Calculated properties

## HfZrO$_{4}$ in Cmmm, Au at an interstitial site (Au$_{\mathrm{i}}$)
DFT-HSE06 results
remark: this charge state isn't settled
d$_{min}$(Au–O), q = -2: 2.35 angstrom
d$_{min}$(Au–O), q = -3: 2.32 angstrom
d$_{min}$(Au–O), q = -5: 2.43 angstrom